Computed values

Compound; Symmetry; Case; Functional; Remark; Result; expt.
hollandite-type MnO2; -; -; HSE06; not the ground state; "a 9.690 Å; lattice constant c 2.846 Å; calculated density 4.322 g/cm3; average nearest-neighbor distance ⟨dNN⟩ 1.877 Å; minimum nearest-neighbour distance 1.871 Å"; a = 9.788, c = 2.865 Å (α), density = 4.21 g/cm³ (α)
Cu3Sn; I4/mmm; neutral V_{Sn}, Sn-rich limit, 32-atom supercell; r²SCAN; doubtful; E_f 0.9 eV; -
VPd2Cu; P4/mmm; -; HSE06; -; calculated bandgap energy 0.0 eV; -
YBiSb4O8BrCl; I4mm; -; PBEsol; -; "direction-averaged hole mass mh (harmonic mean) 0.705 m0; Voigt–Reuss–Hill shear modulus 43.82 GPa; E_VRH 111.3 GPa; highest zone-center phonon frequency of the computed cell 529.9 cm^-1; enthalpy of mixing ΔH_mix from the I4/mmm end members Bi2Sb4O8BrCl and Y2Sb4O8BrCl 3.240 meV per atom; Poisson's ratio (Voigt–Reuss–Hill average) 0.270"; -